Hf3Pd2Al7 (R-3m, #166) / r²SCAN / product of resistivity and electron mean free path along the least favourable axis 26.5 ×10⁻¹⁶ Ω m²
ScIr2Si (Cmcm, #63) / r²SCAN / product of resistivity and electron mean free path along the least favourable axis 22.4 ×10⁻¹⁶ Ω m²